Computed values

| Formula | Space group | Case | Method | Remark | E_surf [J/m2] |
|---|---|---|---|---|---|
| BaCu4S4(130) surface | I4/m | - | DFT-r2SCAN | - | 0.37 |
| CsGd2CuTe4(10-1) surface | C2/m | - | DFT-r2SCAN | perhaps lowered by a distortion | 0.42 |
| SrPd2As2(103) surface | I4/mmm | - | DFT-r2SCAN | - | 0.62 |
| B2 FeCo | Pm-3m | (210) surface | DFT-r2SCAN | - | 2.92 |
| Nb3Fe20B6(111) surface | Fm-3m | - | DFT-r2SCAN | - | 2.44 |
| C3N3Cl3(11-2) surface | C2/c | - | r2SCAN+D4 | - | 0.11 |
| Hf6NiGa2(20-21) surface | P-62m | non-spin-polarized | DFT-r2SCAN | - | 2.07 |
| Ho4InSe2(011) surface | Cmcm | - | r2SCAN+rVV10 | - | 1.10 |
| zircon ScVO4(110) surface | - | - | DFT-r2SCAN | - | 0.85 |
| CaO2 | I4/mmm | (001) surface | DFT-r2SCAN | - | 0.21 |
| Pt2HfSi(110) surface | Pnma | - | DFT-r2SCAN | - | 1.69 |
| Co21Sn2B6 | Fm-3m | (111) surface | DFT-r2SCAN | - | 2.06 |
| V2PdN(10-12) surface | P6_3/mmc | - | DFT-r2SCAN | - | 2.17 |
| NaLiV2O6(110) surface | C2/c | - | DFT-r2SCAN | - | 0.38 |
| CdGa4Sb4Se(11-23) surface | R3m | - | r2SCAN+rVV10 | - | 0.76 |
| MgRuSn4(110) surface | I4/mcm | - | r2SCAN+rVV10 | - | 0.92 |
| Ge(SeO3)2(011) surface | P2_1/c | - | DFT-r2SCAN | - | 0.56 |
| monoclinic K2TeCl6(10-2) surface | - | - | r2SCAN+rVV10 | - | 0.15 |
| Fe5Ge(110) surface | P4/mmm | - | DFT-r2SCAN | - | 1.73 |
| Ag2F3(01-12) surface | R-3c | - | DFT-r2SCAN | - | 0.15 |
| C4N4Te(011) surface | P2_12_12_1 | - | r2SCAN+rVV10 | - | 0.21 |
| Ho4NiRh3(111) surface | Pmmm | non-spin-polarized | DFT-r2SCAN | - | 1.40 |
| CaGeN(110) surface | P4/nmm | - | DFT-r2SCAN | - | 0.54 |
| V2Cu3Sb4(11-20) surface | P6_3/mmc | - | DFT-r2SCAN | - | 0.84 |
| K2HgSnSe4 | I-42m | (110) surface | DFT-r2SCAN | may be polar | 0.70 |
| spinel MnFe2O4(310) surface | Fd-3m | - | r2SCAN+U | - | 1.44 |
| ordered W0.75Mo0.25(331) surface | Fm-3m | - | DFT-r2SCAN | - | 3.63 |
| LaPtCuGe2(100) surface | P4/nmm | - | DFT-r2SCAN | - | 1.23 |
| Fe3Co4Ge2 | P-3m1 | (10-10) surface | DFT-r2SCAN | - | 2.15 |
| Tl2MnSnTe4(110) surface | I-42m | - | r2SCAN+rVV10 | - | 0.30 |
| chalcopyrite CdSiAs2(110) surface | - | - | r2SCAN+rVV10 | - | 0.76 |
| CaMn3V4O12 | Im-3 | (111) surface | DFT-r2SCAN | - | 1.47 |